Q: What does r2SCAN on HSE06 geometries give for S on O's site next to Ti on Hf's site in monoclinic HfO2 (P21/c) (charge -1, spin 1/2, on the O site with 3 Hf at a mean 2.08 Å, about C1 symmetry, nucleus: Hf with 7 O at 2.04 to 2.25 Å, 3.24 Å from the atom with the most spin)?
A: The local spin population from Voronoi analysis is 0.006 electrons.

Q: What does DFT-HSE06 give for Cl on C's site next to Si on C's site in 4H-SiC (P63mc) (4H polytype, charge +2, spin 1/2, on the hexagonal site of C and the quasi-cubic site of C, about Cs symmetry, nucleus: Si with 4 C at 1.88 to 1.89 Å and 1 Si at 2.64 Å, 2.64 Å from the atom with the most spin, mean of 2 alike)?
A: The local spin population from Voronoi analysis is 0.047 electrons, the net s-electron spin within the atom's projector augmented-wave sphere is 0.003 electrons and the d-orbital spin population in the atom's PAW sphere is 0.013 electrons.